Simulation summary

non-crystalline Ga-Zn oxide of metal composition Ga:Zn = 1:5, O atom (bonded to 1 Ga and 3 Zn at 1.85 to 2.12 Å), defect-free, quenched sample 2
functional: HSE06 on r2SCAN geometries
remark: such values missed their lab check; a learned potential made the glass
¹⁷O NMR quadrupolar coupling parameter C_Q: -4.02 MHz

InGaZnO$_4$ (P2/m, no. 10), V$_{\mathrm{Ga}}$-H$_{\mathrm{i}}$ associate, with its cations ordered, net spin 1 μB at charge +1 and 0 μB at charge 0
functional: r2SCAN + one-dimensional multiphonon theory with HSE06 coupling
remark: one charge is never the lowest (negative U); the spin is unsure; from an extrapolated curve; other routes probably dominate; such values missed their lab check badly, and real capture can be far faster
electron trapping cross-section at 300 K, direct multiphonon mechanism, trap charge +1 before capture: 5.7e-18 cm²

adsorbed W cluster of 6 atoms on fluorinated alpha-Al$_2$O$_3$ (0001) having 15.3 F/nm² in bridging positions, lowest form found, unreacted with the surface
functional: rev-vdW-DF2
remark: the same calculation in r2SCAN+rVV10 missed its lab check; rests on an intact structure that is metastable against reacting with the surface
cluster binding energy per atom vs. separated adatoms on the surface (positive = bound): 4.85 eV
single-atom removal energy, referenced to an isolated adatom on the surface: 6.29 eV
formation energy per atom with respect to bulk metal: 3.73 eV
average energy per atom needed to remove all atoms of the cluster from the surface to vacuum as free atoms: 5.00 eV
energy to split into supported clusters of 4 and 2 atoms: 7.61 eV
energy to split into supported clusters of 3 and 3 atoms: 7.73 eV

ferroelectric orthorhombic HfO$_2$, K$_{\mathrm{Hf}}$
functional: DD-RSH-CAM
trap level E$_t$ − E$_v$ (0/+3): 1.69 eV
trap depth E$_c$ − E$_t$ (0/+3): 5.42 eV
trap level E$_t$ − E$_v$ (-1/0): 1.83 eV
trap depth E$_c$ − E$_t$ (-1/0): 5.27 eV

β-Si$_3$N$_4$(0001) with 6.0 × 10¹⁴ cm⁻² OH and 6.0 × 10¹⁴ cm⁻² NH, aniline adsorbed, 1.50 nm² cell, gas at 10 Pa
functional: transition-state theory on optB88-vdW//r2SCAN+rVV10
remark: not checked against measurements; the slab has a lower form
log10(θ) at adsorption-desorption equilibrium for the intact molecule, 250 °C, reactions ignored: -5.5

Mo(110), with half a layer of O in threefold hollows (2×1), C atom (in C5MoO5; bonded to O and Mo; one of 3 alike) of reacted Mo(CO)6 (split into C5MoO5 (on Mo and O) and CO (on Mo)), coverage 0.89 per nm²
functional: RPBE ΔSCF on r2SCAN+rVV10 geometries
remark: its lab check passed, but had no case like this; other products may be lower
C 1s BE (vs. E$_F$, one-point calibration to experiment): 285.80 eV

H-covered 4H-SiC(000-1) with bilayer steps, reaction SiH2Cl2(g) + H* → SiH2Cl* + HCl(g) (exchange with a surface group; the two bonds swap partners) at a surface Si atom at a step's edge, 2.62 nm² cell
functional: r2SCAN+rVV10
remark: not checked against measurements; a higher saddle may lie on the way
energy barrier measured from the adsorbed state: 2.45 eV
TS energy vs. separated reactants: 2.09 eV
reverse barrier from the adsorbed products: 1.39 eV
overall energy barrier including desorption (largest rise from any state to a later one): 2.45 eV

α-quartz SiO$_2$, Al$_{\mathrm{Si}}$-N$_{\mathrm{O}}$ associate, charge +1, spin 1/2, about C1 symmetry, nucleus: O with 1 N at 1.34 Å and 1 Si at 1.73 Å, 1.34 Å from the atom with the most spin
functional: DD-PBE0 on HSE06 geometries
isotropic hyperfine interaction with the oxygen-17 nucleus: -41.4 MHz
oxygen-17 anisotropic hyperfine constant b, defined by A∥ = a + 2b: -47.1 MHz
¹⁷O quadrupolar coupling constant C$_Q$: -13.5 MHz
net unpaired spin inside the atomic Voronoi polyhedron: 0.247 electrons

isolated Ru adatom on two pseudomorphic Au layers grown on Ru(0001)
functional: r2SCAN+rVV10
remark: this method missed its lab check on metal adatoms; the adatom is metastable, as it's lower once it enters or rearranges the surface; the added element's arrangement is assumed
energy of adsorption from the free atom (negative for stable adsorption): -3.238 eV

the reaction SiH2OC(CF3)(CHC(CF3)(O))* → SiHOC(CF3)(CHC(CF3)(O))* + H* on Ir(111)
functional: optB88-vdW//rev-vdW-DF2
remark: the same calculation in rev-vdW-DF2 missed its lab check; a pose with a barely broken bond is lower; no saddle was found on the path
E$_a$ along the proposed path (from the adsorbed reactant): 0.00 eV

cubic diamond (C), H$_{\mathrm{C}}$, charge -1, 2 unpaired electrons, H relaxed off the site, no free-carrier scattering, 1e20 defects/cm³
functional: HSE06 (partly with r2SCAN force constants) + T-matrix and Boltzmann transport
remark: the same calculation in r2SCAN missed its lab check on dopants that give free carriers; leaves out scattering by the defect's spin or reorientation; from a small supercell, whose images affect the defect strongly
lattice thermal conductivity κ$_L$ at 200 K: 1800 W/mK
lattice thermal conductivity κ$_L$ at 400 K: 670 W/mK
lattice thermal conductivity κ$_L$ at 600 K: 521 W/mK

amorphous multicomponent oxide with In, Ga and Zn cations in a mole ratio of 2:1:3, Zn atom (bonded to 5 O; to 6 O without the defect; 2.48 Å from the defect) at interstitial H (charge +1; as a hydroxyl; nearest metals Zn at 2.5 Å, In at 2.7 Å, In at 2.7 Å, In at 2.7 Å and Zn at 2.9 Å)
functional: LAK on r2SCAN geometries
remark: such values missed their lab check; a learned potential made the glass; includes a lasting rearrangement of the glass
electric quadrupole interaction constant C_Q(⁶⁷Zn): 25.7 MHz

MeOH adsorbed on bare cubic TaN(100), distorted, coverage 0.65 per nm², intact
functional: r2SCAN+rVV10
remark: the thin slab distorts; the surface is metastable, as it has a lower form
E$_{def}$(surface): 0.08 eV
adsorbate deformation energy: 0.03 eV
interaction energy between the deformed adsorbate and the deformed surface: -1.35 eV
non-local van der Waals contribution to the adsorption energy: -0.24 eV
change in zero-point energy upon adsorption: 0.06 eV
highest harmonic ν̃ of the adsorbate: 3487 cm-1

zinc- and tungsten-codoped wurtzite AlN, with 6.25% and 2.08% of cation sites occupied, respectively, stress-free, one quasi-random Al44Zn3WN48 cell, single domain
functional: DFT (LDA)
remark: not checked against measurements
stiffness coefficient C11: 377 GPa
stiffness coefficient C12: 143 GPa
stiffness coefficient C13: 114 GPa
stiffness coefficient C33: 337 GPa
stiffness coefficient C44: 107 GPa

cleavage of the Si-N bond in Si(OH)$_3$-NH$_2$ (a Si3N4 model cluster) by aqueous F⁻, no further explicit waters, etchant at 1 mol/L, associative path
functional: ωB97M-V/C-PCM//B3LYP-D4
remark: this method missed its lab check; with so few waters the separated reactants lie too high, so the etchant seems too reactive; ωB97M-V's Si-N barriers are far below those from measured etch rates
ΔG‡ at 25 °C (maximum rise in G from the reactants or any prior minimum): 72.1 kJ mol⁻¹
log₁₀(k$_{TST}$/s⁻¹) per bond (25 °C, [etchant] = 1 M): 0.2

an isolated pair of neutral I and Re atoms, lowest electronic state found, relative to the separate atoms
functional: scalar-relativistic MP2
remark: not checked against measurements; lacks spin-orbit coupling, which matters here
interaction energy ΔE$_{int}$ at 2 Å: 2.224 eV
interaction energy ΔE$_{int}$ at 2.2 Å: -0.718 eV

amorphous multicomponent oxide with In, Ga and Zn cations in a mole ratio of 1:1:4, Ga atom (bonded to 5 O; 3.54 Å from the defect) at an O vacancy holding one H (charge +1; as H on metal; the missing O was bonded to 1 Ga and 3 Zn; nearest metals Ga at 1.7 Å, Zn at 1.9 Å, Zn at 2.5 Å, Zn at 2.6 Å and Zn at 3.2 Å)
functional: DFT (r2SCAN)
remark: not checked against measurements; a learned potential made the glass; includes a lasting rearrangement of the glass; without the cell's charged background, about 0.2 eV higher per unit of positive charge; with the core hole its sign may differ
initial-state gallium 1s core-electron binding energy minus its mean value in the film without defects: -0.11 eV
Ga 1s binding energy shift without final-state effects, relative to the same atom in the absence of the defect: -0.01 eV

Al atom occupying the N lattice site of a freestanding h-BN single layer
functional: r2SCAN+rVV10
remark: the same atoms are lower as another defect; such values missed their lab check
trap level E$_t$ − E$_v$ (0/+1): 0.97 eV
(+1/0) charge transition level relative to the vacuum level: -5.07 eV
trap level E$_t$ − E$_v$ (-1/0): 3.77 eV
(0/-1) charge transition level relative to the vacuum level: -2.27 eV

pair of neutral H and Co atoms in vacuum, lowest electronic state found, head-on collision, by centre-of-mass energy
functional: scalar-relativistic LDA
remark: not checked against measurements
internuclear separation at closest approach for E = 1000 eV: 0.1545 Å
internuclear separation at closest approach for E = 3000 eV: 0.0766 Å

polar orthorhombic (Pca21) Hf$_{0.5}$Zr$_{0.5}$O$_2$ with Sm on 6.25% of the cation sites and compensating vacancies on 1.56% of the O sites, stress-free, one quasi-random Hf15Zr15Sm2O63 cell, single domain, axis 1 the long one and 3 along the polarization as counted from fluorite
functional: hybrid DFT (HSE06)
remark: not checked against measurements
stiffness coefficient C11: 341 GPa
stiffness coefficient C22: 387 GPa
stiffness coefficient C33: 385 GPa
stiffness coefficient C23: 126 GPa
stiffness coefficient C13: 102 GPa
stiffness coefficient C12: 133 GPa

Ta-O bond-breaking step in wet etching of Ta$_2$O$_5$ (modeled by the TaO(OH)$_2$-OTaO(OH)$_2$ cluster) by liquid water, 3 further explicit waters, in pure water, hydrolysis
functional: LC-ωPBE-D3(BJ)/SMD//B3LYP-D4
remark: this method missed its lab check; the metal has fewer neighbors than in many solids, so may react far more easily than its film; the metal may hold too few waters; ωB97M-V's barriers on metals are below measured ones; forms with a further bridge, which can be much lower, were left out
ΔG‡ at 25 °C (maximum rise in G from the reactants or any prior minimum): 62.9 kJ mol⁻¹
log10 k (Eyring, per bond, k in s⁻¹, 25 °C, pure water): 1.8

gaseous SCl2, name: sulfur dichloride
functional: ωB97M-V//ωB97X-D3(BJ)
energy of the relaxed cation relative to the cation at the neutral geometry: -0.15 eV
energy change on structural relaxation of the anion after vertical electron attachment: -1.69 eV

monolayer H-terminated Si(111) (one H per top Si atom) after uptake of a further 1.7 H atoms per nm², reaction H(g) → H(surface), 1.15 nm² cell
functional: RPBE//r2SCAN+rVV10
remark: r2SCAN+rVV10 missed its lab check on metals; a rebuilt layer, which a real surface needn't reach
mean differential reaction energy over the range from zero to this coverage: -1.95 eV

alpha-GaN, Cl$_{\mathrm{N}}$, charge +2, no free-carrier scattering, 1e20 defects/cm³
functional: HSE06 (partly with r2SCAN force constants) + T-matrix and Boltzmann transport
remark: the same calculation in r2SCAN missed its lab check on dopants that give free carriers; the defect's scattering is probably a little low
mean defect scattering rate of 1 THz phonons: 0.059 ns⁻¹
mean defect scattering rate of 1.5 THz phonons: 0.35 ns⁻¹
mean defect scattering rate of 2 THz phonons: 1.4 ns⁻¹
mean defect scattering rate of 3 THz phonons: 39 ns⁻¹
mean defect scattering rate of 4 THz phonons: 97 ns⁻¹
mean defect scattering rate of 6 THz phonons: 75 ns⁻¹